compound & space group & case & theory & result \\
\hline
Co2Pt2NiAl5 & Amm2 & +2.4% uniaxial strain parallel to [010] & MACE-MPA-0 (machine-learned potential) & ΔE vs. the undeformed cell 3.328 meV per atom; σ (uniaxial, tension positive) 3.578 GPa \\
CrIr2Te4 & C2/m & - & PET-OMat-S (machine-learned potential) & lowest zone-center optical phonon frequency (negative if imaginary) 68.01 1/cm \\